First-principles data

According to rMS-RPBEl, BaHfAs$_{2}$O$_{8}$ (P$\bar{3}$) has a conduction-band effective mass of 0.54 m_0.

At the HSE06 hybrid DFT level, MgInGa$_{4}$S$_{8}$ (F$\bar{4}$3m) shows an atomic volume of 20.0 Å³/atom.

At the optB88-vdW level, Y2Si3 (Imm2) shows a DOS near E$_{F}$ (about ±0.2 eV) of 0.341 states/eV per atom.

At the HSE03 level, Mg2HfTiAg8 (Immm) shows a DOS near E$_{F}$ (about ±0.4 eV) of 0.365 states/eV per atom and a ΔH$_{mix}$ relative to MgTiAg$_{4}$ (Cmmm) and MgHfAg$_{4}$ (Cmmm) of 0.750 meV atom⁻¹.

At the HSE06 hybrid DFT level, ordered Sr$_{1.5}$Ca$_{0.5}$Mg (P4/mmm) (with the lattice vectors of Ba$_{3}$CaMg$_{2}$) shows a DOS near E$_{F}$ (about ±0.2 eV) of 0.906 states/eV per atom.

According to r2SCAN meta-GGA, Pb$_{3}$Be$_{2}$S$_{5}$ (R$\bar{3}$m) has a ΔH$_{f}$ of -0.48 eV per atom.

According to DFT (PBEsol), PbCdSTe (Cm) (with the lattice vectors of PbGeSTe) has an average nearest-neighbor distance of 2.889 Å and a mean radius of the first coordination shell around the cadmium site of 2.855 Å.

At the rVV10 level, Nb$_{2}$S (P4/nmm) shows an atomic volume of 17.9 Å³/atom.

At the HSE06 hybrid DFT level, Ba2Rh2Si3Ge3 (C2) shows a DOS near E$_{F}$ (about ±0.2 eV) of 0.347 states/eV per atom.

At the r²SCAN+SOC level, V$_{2}$Pt$_{3}$Zn (P4/mmm) shows a DOS near E$_{F}$ (about ±0.2 eV) of 0.570 states/eV per atom.

According to MACE-MPA-0 (machine-learned potential), hexagonal InFeO3 (P63/mmc) (at 6 GPa) (remark: not the ground state) has a softest optical mode frequency at q = 0 (negative if unstable) of 75.17 cm^-1.

According to DFT (PBEsol), LuSc$_{2}$InN$_{4}$ (Pmmm) has an incompressibility of 197 GPa.